First-principles data

At the RPBE//r2SCAN+rVV10 level, the ligand transfer F* + Al(CH3)3 → CH3* + AlF(CH3)2, which hands CH3 to a top Sn atom (originally bonded to 6 F) on (001)-oriented SnF4 surface (periodic surface cell, 1.65 nm² in area) (remark: r2SCAN+rVV10 missed its lab check on barriers; a higher saddle may lie on the way; a lower path may exist; its electronic state is in doubt) shows an activation barrier relative to the adsorbed state of 0.57 eV.
At the transition-state theory on r2SCAN+rVV10 (no better than guessing on published processes) level, the initial uptake of Mo(CO)6 after the inhibitor C6H6 (100 Pa; a full layer wherever it stays) on bare Mo(110) versus amorphous SiO2 with 4.1 OH per nm² (precursor at 10 Pa) (remark: this method missed its lab check on sticking probabilities; first steps on ideal surfaces, not a film's selectivity; one patch of a glass that a learned potential made; the slab has a lower form; this approach missed its lab check on selectivity; uptake on Mo(110) is rough) shows a log10 of the uptake rate ratio of Mo(110) to SiO2 at 150 °C of 0.8, a log10 of the uptake rate ratio of Mo(110) to SiO2 at 250 °C of 0.4 and a log10 of the uptake rate ratio of Mo(110) to SiO2 at 350 °C of 0.1.
At the HSE06 on r2SCAN geometries level, an O atom (of a hydroxyl; neighbours Zn at 2.03 Å (which has 4 O), In at 2.21 Å (6 O), In at 2.62 Å (6 O); H at 0.978 Å; 0.98 Å from the defect) at an O vacancy holding two H (charge +2; as one H on metal and a hydroxyl; the missing O was bonded to 1 In, 1 Ga and 2 Zn; nearest metals Ga at 1.8 Å, Zn at 2.1 Å, In at 2.3 Å, Zn at 2.5 Å and Zn at 3.3 Å) in a-InGaZnO4 (cooling rate 270 K/ps) (remark: such values missed their lab check; a learned potential made the glass) shows a ¹⁷O quadrupole coupling constant (C_Q) of -4.13 MHz and an electric field gradient asymmetry parameter of 0.28.
According to HSE06 on r2SCAN geometries, Ni_i in amorphous CaMgSi2O6 (mean of per-cell minimum-energy sites) (remark: not checked against measurements; a learned potential made the glass) has a trap level Et − Ev (+2/+1) of 3.08 eV, a trap level Et − Ev (+1/0) of 4.43 eV and a trap level Et − Ev (0/-1) of 4.64 eV.
At the DD-RSH-CAM level, interstitial Cr in alpha-quartz SiO2 (space group P3221) shows a distance between Cr and its nearest neighbor O in the -2 charge state of 1.98 Å and a distance between Cr and its nearest neighbor O in the -4 charge state of 1.95 Å.
At the DFT (r2SCAN) level, cubic SiC (3C, F-43m) doped with 4.5×10²⁰ cm⁻³ Sb (0.926% of the C sites) (neutral dopants on a regular lattice, r2SCAN cell of the dopant-free crystal, SOC off) (remark: not checked against measurements) shows a VBM energy of the doped crystal relative to the pristine VBM, after alignment at the host cores of 0.148 eV, a remaining spectral weight at the top of the valence band of 55 %, an antimony character of the valence band edge of 17 %, a change in CBM energy due to doping, with the host atom cores as reference of -0.046 eV, a band-unfolding weight of the CBM state of 98 % and an antimony character of the conduction band edge of 1.7 %.
At the hybrid DFT (HSE06) level, wurtzite AlN with Be on 8.33% of the cation sites and Si on 8.33% of the cation sites (stress-free, one quasi-random Al40Be4Si4N48 cell) (remark: the same calculation in r2SCAN+rVV10 missed its lab check) shows an optical dielectric constant normal to the c-axis of 4.17 and an ε∞,∥ of 4.37.
At the DFT (PBEsol) level, the fcc Cu(111) / Hf-terminated CuAl2-type Hf2Si(110) junction (bottom layer named first, 13:3 surface-cell coincidence, residual strain ≤ 0.9%, close-packed rows at 11° to those of the preceding crystal) (remark: the same calculation in r2SCAN missed its lab check; an idealized interface) shows a Wad (Hf2Si on Cu) of 3.28 J/m².
According to LAK on r2SCAN geometries, an H atom (of a hydroxyl; nearest O at 1.022 and 1.54 Å; its O has Zn at 2.00 Å (which has 5 O), Zn at 2.00 Å (4 O), Zn at 2.02 Å (4 O)) at interstitial H (charge +1; as a hydroxyl; nearest metals Zn at 2.4 Å, Zn at 2.4 Å, Zn at 2.4 Å, Zn at 2.5 Å and Zn at 2.5 Å) in amorphous In-Zn oxide (In:Zn = 1:5) (remark: such values missed their lab check, which had only other elements; a learned potential made the glass) has a NQCC C_Q for ²H of 0.138 MHz and an electric field gradient asymmetry parameter of 0.04.
At the CCSD(T) with measured sublimation enthalpies and rev-vdW-DF2's formation energy of the solid level, the reaction Nb(N(CH3)2)5(g) + 19/2 SiH2Cl2(g) → NbSi2(s) + 4 SiHCl3(g) + 7/2 SiCl2(g) + 5 HCN(g) + 10 H2(g) + 5 CH4(g) shows a ΔHr at 298 K of 7.28 eV.
According to HISS, missing O atom with F added, near the boundary of amorphous SiO2 on amorphous InGaZnO4 (model 2) (5.7 angstroms inside the SiO2 (amorphous) from interface 2) (remark: one site in one model; not checked against measurements) has an energy of reaction for passivation, atoms referenced to F2 molecules, Fermi energy at midgap of a-InGaZnO4 (negative = exothermic) of -4.81 eV and a passivation reaction energy with HF as source and 1/2 H2 as by-product, EF at mid-gap of amorphous InGaZnO4 (negative if exothermic) of -1.77 eV.
At the HSE06 (partly with r2SCAN force constants) + T-matrix level, the point defect Zn_i in cubic GaAs (q = +2) (remark: not checked against measurements; the defect's scattering is probably a little low; a weak resonance can come from the cell's size) shows a ν_res for phonon scattering of 3.7 THz.